Simulation summary

- rhombohedral AlLaO3 (space group R-3c): DFT (r2SCAN) nearest neighbours (Al–O) 1.90 Å, nearest neighbours (La–O) 2.53 Å
- CaGa2O4 (space group Pna21), Ca on Ga's site, site 4a at 0.15 0.24 0.35: r²SCAN with HSE06 band edges emission width at 300 K (electron capture at charge 0) 0.74 eV
- MgZn2Se3 (space group Cc), Li on Zn's site, site 4a at 0.0 0.25 0.5: r²SCAN with HSE06 band edges (remark: further charges may be stable) unpaired electrons (charge 0) 1, unpaired electrons (charge -1) 0.00
- Ta3LaO9 (space group C2/m), point defect V_La, in the growth environment that most promotes this defect: r²SCAN with HSE06 band edges formation energy with Fermi level in mid gap 1.42 eV
- alpha-Al2O3 (space group R-3c), La on Al's site next to interstitial Cu: hybrid DFT (HSE06) (remark: La_Al–Cu_i(+4) may not be converged; shallow levels aren't counted) highest stable charge 4 e
- double perovskite LuLiCs2Cl6(111) surface, terminated by a half layer of Li, with CsCl3 beneath: r²SCAN+rVV10 filled surface states above valence top 0.27 eV, tensile surface stress averaged over directions -0.2 N/m
- CaSi2O5 (space group P-1), point defect P_Si, 2i position, fractional coordinates 0.37, 0.3, 0.93: hybrid DFT (HSE06) transition level above valence band (+1/-1) 5.31 eV, transition level below conduction band (+1/-1) 1.63 eV
- cubic Y2O3 (space group Ia-3), Ge on Y's site next to Si on Y's site: hybrid DFT (HSE06) (remark: shallow levels aren't counted) lowest stable charge -2 e
- zinc blende GaAs, point defect Mo_i: r²SCAN with HSE06 band edges unpaired electrons (charge +2) 2, unpaired electrons (charge +1) 1, unpaired electrons (charge 0) 0.00
- Ga2Rh4FeY(112) surface (space group P4/mmm), terminated by 2 Rh, with YFeGa2 beneath: DFT (r2SCAN) outer atoms move out from slab middle (Rh) -0.23 Å
- Al2Ca3O6 (space group I4/mmm), point defect V_O, at (x, y, z) = (0, 0.5, 0.08), Wyckoff 8g: r²SCAN with HSE06 band edges transition level above valence band (-1/-2) 4.11 eV, transition level below conduction band (-1/-2) 0.10 eV
- Zn4Cu2Sr9O14(100) surface (space group C2/m), O-terminated, with SrO2 beneath, from the bulk band edges: hybrid DFT (HSE06) ionization energy 4.51 eV
- BiSrSe2F(112) surface (space group P4/nmm), terminated by Se (out of SrSe), with Bi, a half layer of F, Se, Sr (out of SrSe) and SrSe beneath, from the bulk band edges: r²SCAN+rVV10 ionization energy 5.23 eV
- AlCd2AgO4 (space group I-42m), point defect Ag_Cd, Δμ from equilibrium with the host's decomposition products: r²SCAN with HSE06 band edges (remark: further charges may be stable) formation energy with Fermi level at valence band top (charge 0) 1.44 eV, formation energy with Fermi level at valence band top (charge -1) 2.39 eV
- Ag2PdSnF8 (space group P-1), (010) surface, ending in Ag over F, from the bulk band edges: DFT (r2SCAN) electron affinity 5.29 eV
- Hf2ON2 (space group P1), point defect V_O, 1a (0.52, 0.99, 0.7): r²SCAN with HSE06 band edges (remark: further charges may be stable) transition level above valence band (+2/+1) 1.73 eV, transition level below conduction band (+2/+1) 1.44 eV, transition level above valence band (+1/0) 2.18 eV, transition level below conduction band (+1/0) 0.99 eV
- RhYSr2O6(001) surface (space group P2_1/c), O-terminated, with 2 Sr beneath and, on the other side, terminated by 2 O, with YRh beneath: DFT (r2SCAN) mean surface energy 1.15 J/m², mean tensile surface stress averaged over directions 0.4 N/m
- zinc-blende GaP (space group F-43m), vacancy of Ga next to interstitial H: hybrid DFT (HSE06) (remark: v_Ga can rearrange into a lower defect) binding energy (positive if they attract) (Fermi level at the valence band's top) 1.60 eV, binding energy (positive if they attract) (Fermi level at mid-gap) 2.84 eV, binding energy (positive if they attract) (Fermi level at the conduction band's bottom) 0.95 eV, binding energy (positive if they attract) (between neutral defects) 3.23 eV
- zinc blende InP (space group F-43m), C_P-Cd_In: hybrid DFT (HSE06) (remark: C_P–Cd_In can rearrange into a lower defect; shallow levels aren't counted) lowest stable charge -2 e
- CaSiO3-walstromite, point defect V_Si, 2i position, fractional coordinates 0.27, 0.77, 0.98: r²SCAN with HSE06 band edges (remark: further charges may be stable) emission width at 300 K (hole capture at charge -2) 0.83 eV
- trirutile Fe2LiF6(100) surface (space group P4_2nm), terminated by 3 F, with LiFe2 beneath, from the bulk band edges: r²SCAN+U electron affinity 5.59 eV
- AlCu(110) surface (space group P2_1/m), Al-terminated, with Al and 2 Cu beneath: DFT (r2SCAN) surface energy 1.18 J/m2
- Bi2ZnBa2(110) surface (space group Ibam), Ba-terminated, with Bi beneath: r²SCAN+rVV10 outer atoms move out from slab middle (Ba) -0.19 Å
- MnZrSi2(001) surface (space group Immm), Mn2Si4-terminated, with 2 Zr beneath: DFT (r2SCAN) work function 4.53 eV
- wurtzite ZnO, N_O-Li_i: hybrid DFT (HSE06) (remark: N_O–Li_i(+4) may not be converged; the host may rearrange around N_O(+3)) binding energy (positive if they attract) (N_O(+3) + Li_i(+1) → N_O–Li_i(+4)) -1.14 eV
- β-NaFeO2-type ZnGeN2, point defect Al_Ge: r²SCAN with HSE06 band edges (remark: further charges may be stable) transition level above valence band (0/-1) 0.28 eV, transition level below conduction band (0/-1) 2.97 eV
- 3C-Ag, dilute-limit Ti incorporation: DFT (r2SCAN) (remark: it replaces Ag) heat of solution from its element 0.63 eV, heat of solution at saturation 0.74 eV, change of volume 0.3 Å³ per solute atom, solute moment 1.3 μB, strongest binding with a neighbouring vacancy -0.10 eV
- C12H8CdN8S2 (space group P-1): r²SCAN+rVV10 layer thickness between outermost nuclei 4.22 Å, layer spacing in the crystal 5.34 Å, shortest contact between layers 2.59 Å
- Ba2NH (space group R-3m), O on N's site: r²SCAN with HSE06 band edges (remark: further charges may be stable) transition level below conduction band (+1/0) 0.00 eV
- 4H-SiC (space group P63mc), Al on Si's site next to a vacancy of Si: DFT (r2SCAN) (remark: Al_Si–v_Si can rearrange into a lower defect; v_Si can rearrange into a lower defect) binding energy (positive if they attract) (Al_Si(-1) + v_Si(-1) → Al_Si–v_Si(-2)) -0.54 eV, binding energy (positive if they attract) (Al_Si(-1) + v_Si(-2) → Al_Si–v_Si(-3)) -0.83 eV
- SiTe2(100) surface (space group Ibam), Te-terminated, with Si beneath: r²SCAN+rVV10 outer atoms move out from slab middle (Te) 0.03 Å
- AgAlTeSe (space group Cc), (110) surface, ending in Se over Al, from the bulk band edges: hybrid DFT (HSE06) ionization energy 6.01 eV